Computed values

Co<sub>4</sub>CuNi (R3, No. 146), cobalt-site aluminum (Al<sub>Co</sub>) (next to 6 Co, 3 Cu and 3 Ni), sublattice concentration 1/16
functional: HSE06
remark: doubtful: the cell isn't fully relaxed
density of states N(E) averaged over approximately E<sub>F</sub> ± 0.4 eV: 0.222 states/eV per atom
DOS spin polarization near E<sub>F</sub>: 13.13 %
total spin moment m<sub>s</sub> of the cell: 33.99 μ_B
highest spin moment of any atom: 2.229 μ_B

CSiTa<sub>2</sub> (P6<sub>3</sub>/mmc, No. 194), neutral antisite carbon on the silicon sublattice (C<sub>Si</sub>), supercell of 32 atoms
functional: r2SCAN
density of states N(E) averaged over approximately E<sub>F</sub> ± 0.4 eV: 0.331 states/eV per atom